{"formula": "trimethylsilylated α-cristobalite SiO2(101) (2.4 OSiMe3/nm², 2.4 OH/nm²)", "case": "band of the antisymmetric C-H stretch of CH3 bonded to Si (6 modes per cell) at the reacting site before the step O-H* + HfCl4 → O-HfCl3* + HCl, cell area 1.6 nm²", "xc": "PBEsol", "remark": "such values missed their lab check in r2SCAN+rVV10; one of several forms of this termination", "intensity-weighted harmonic frequency ΣI_iω_i/ΣI_i [cm-1]": 3043}
{"formula": "hexagonal lanthanum oxide", "case": "nitrogen-on-oxygen substitution neighboring a hafnium-on-lanthanum substitution, charge -2, at a 4-fold site of O, C1 but nearly Cs symmetry, local vibrational mode: the highest of 2, mainly a stretch of Hf-N", "xc": "PBEsol at r2SCAN's lattice", "remark": "its lab check passed, but had no case like this", "ν_harm [cm-1]": 666}
{"formula": "(0001)-oriented α-Al2O3 with a hydroxylated surface (15.3 bridging OH sites/nm²)", "case": "band of the rock of CH3 bonded to C (mixed with the bend of OH bonded to two Al; 5 modes per cell) at the reacting site after the step Ru(dmbd)(CO)3 → Ru(dmbd)(CO)2* + CO (dmbd = 2,3-dimethylbutadiene), cell area 1.4 nm²", "xc": "rev-vdW-DF2", "remark": "such values missed their lab check in r2SCAN+rVV10; the product may have lower forms", "intensity-weighted harmonic frequency ΣI_iω_i/ΣI_i [cm-1]": 987}
{"formula": "pristine Mo(110) slab", "case": "band of the rock of CH3 bonded to Si (mixed with the rock of CH3 bonded to Mo and Si; the higher in wavenumber of 2 such; one mode per cell) at the reacting site after the step SiHMe3 → SiMe3* + H*, cell area 1.1 nm²", "xc": "rev-vdW-DF2", "remark": "such values missed their lab check in r2SCAN+rVV10; the product may have lower forms", "ν̃_harm [cm-1]": 804}
{"formula": "Ir(111), with a quarter layer of O in fcc hollows (2×2)", "case": "band of the antisymmetric Pt-C stretch of CH bonded to two C and Pt (mixed with the skeletal bend at CH bonded to two C and Pt; one mode per cell) at the reacting site after the step Pt(MeCp)Me3 → C9H15Pt* + H* (Pt(MeCp)Me3 dissociates at a C-H bond of the ring's methyl), 1.0 nm² cell", "xc": "PBEsol", "remark": "such values missed their lab check in r2SCAN+rVV10; the product may have lower forms", "ν̃_harm [cm-1]": 297}
{"formula": "hydroxylated monoclinic HfO2(-111), with 2.3 terminal OH and 2.3 bridging OH per nm²", "case": "band of the bend of OH bonded to two Hf (the higher in wavenumber of 2 such; one mode per cell) at the reacting site before the step O-H* + AlEt3 → O-AlEt2* + C2H6, 1.3 nm² cell", "xc": "PBEsol", "remark": "such values missed their lab check in r2SCAN+rVV10", "ν̃_harm [cm-1]": 1146}
{"formula": "β-Si3N4(0001) with NH2 and NH coverages of 6.0 and 6.0 nm⁻²", "case": "band of the Si-N stretch of NH2 bonded to Hf and Si (one mode per cell) at the reacting site after the step N-Hf(NH2)(NEtMe)2* + NH3 → N-Hf(NH2)2(NEtMe)* + HNEtMe (earlier: Hf(NEtMe)4 binds at N-H and loses NEtMe as HNEtMe, then NH3 replaces the grafted group's NEtMe with NH2, releasing HNEtMe), cell area 1.5 nm²", "xc": "r2SCAN+rVV10", "remark": "such values missed their lab check in r2SCAN+rVV10; the product may have lower forms", "ν̃_harm [cm-1]": 796, "harmonic freq. (deuterated, H → D) [cm-1]": 771}
{"formula": "clean AlN(10-10) slab", "case": "band of the umbrella of CH3 bonded to N (mixed with the antisymmetric deformation of CH3 bonded to N; 7 modes per cell) at the reacting site after the step Hf(NMe2)4 → Hf(NMe2)3* + NMe2*, cell area 0.9 nm²", "xc": "HSE06-D3(BJ)", "remark": "the product may have lower forms", "intensity-weighted harmonic frequency ΣI_iω_i/ΣI_i [cm-1]": 1437}